Calculated properties

formula	space group	system	expt.	method	remark	result
Zr$_6$Sn$_2$O	No. 128	neutral antisite tin on the zirconium sublattice (SnZr) (14-fold site), 36-atom cell, from the pure elements	-	PBEsol	-	formation energy 0.90 eV
Nb5C4N	R-3m	Se substituting for N, 1 in 4	-	PBEsol	-	density of states within about 0.4 eV of the Fermi level 0.372 states/eV per atom
Cd3ZnSTe3	R3m	-	-	optPBE-vdW	doubtful: the gap is so narrow that the bands may be inverted	electron effective mass 0.05 electron masses
Ga7BAs4Sb4	Amm2	-	-	r2SCAN	-	lattice constant a 4.092 Å; lattice constant b 8.186 Å; lattice constant c 23.21 Å
Ba2LaCo2TaO8	P4/mmm	neutral O vacancy (next to 1 Ta), 28-atom cell	-	HSE06	-	net spin moment of the cell 9.809 μB; largest spin moment on one atom 2.614 μB
SrPbSe2	P4/mmm	In substituting for Pb, 1 in 8	-	r2SCAN	-	theoretical gap between filled and empty levels 0.000 eV
rock-salt PbSe	No. 225	vanadium atom occupying a lead lattice site, 1 in 16	undoped PbSe (NaCl type, Fm-3m): band gap = 0.26 eV (at L)	r²SCAN+rVV10	-	theoretical widest gap near the Fermi level 0.289 eV; theoretical gap between filled and empty levels 0.289 eV
alpha-Cu$_3$V$_2$O$_8$	-	chromium atom occupying a copper lattice site (Cr$_{Cu}$) (4-fold site), 1 in 6	-	r2SCAN	-	lattice constant a 5.122 Å; lattice constant b 5.450 Å; lattice constant c 6.485 Å; mean distance from the doped site to its 4 nearest neighbours 1.977 Å; change in volume per atom 0.998 %